First-principles data

crystal, space group, case, method, result
Sn3CuNi2, R-3c, -, SevenNet-l3i5 (machine-learned potential), elastic constant C44 47.08 GPa; Poisson's ratio (Hill average) 0.405; longitudinal speed of sound in a polycrystal 3.862 km/s; transverse speed of sound in a polycrystal 1.544 km/s; elastic Debye temperature 199.0 K
PbBi2O4, C2/m, -, DFT-HSE06, volume 19.0 Å³/atom
Cd4Mg4Se7Te, Pmm2, -, PET-OMat-S (machine-learned potential), shear modulus (Hill average) 15.50 GPa; Young's modulus (Hill average) 41.53 GPa; Poisson's ratio (Hill average) 0.340; longitudinal speed of sound in a polycrystal 3.823 km/s; transverse speed of sound in a polycrystal 1.884 km/s; elastic Debye temperature 204.6 K
CrNi3, Pmmn, -, TM, net moment 0.25 μB/atom
SrCaSSe, R3m, -, DFT-r2SCAN, volume 26.9 Å³/atom
HfZrTi2Te8, P2/m, -1.5% strain applied along the [100] axis, HSE06+D3(BJ), density of states within about 0.4 eV of the Fermi level 0.247 states/eV per atom
HfGeO4, Cm, -, optPBE-vdW, calculated smallest direct gap 2.865 eV
Cd3Hg2SSe4, R3m, "+2% uniaxial strain along [0001], other dimensions held", DFT-r2SCAN, mean distance to the nearest neighbour 2.649 Å; shortest distance from Se to its first shell of neighbours 2.665 Å; longest distance from Se to its first shell of neighbours 2.699 Å
Zr3Co2Cu3, P-62m, -, MACE-MPA-0 (machine-learned potential), energy of formation -0.22 eV/atom
Mo3NbC2N2, R-3m, -, DFT-r2SCAN, volume 10.5 Å³/atom
lithium hexahydridoplatinate(IV), Fm-3m, -, GLLB-SC, calculated band gap 4.75 eV
Sn2HgSeTe2, Imm2, -, PET-MAD-S 1.6 (machine-learned potential), lowest optical phonon at the zone centre (negative if imaginary) -48.21 cm⁻¹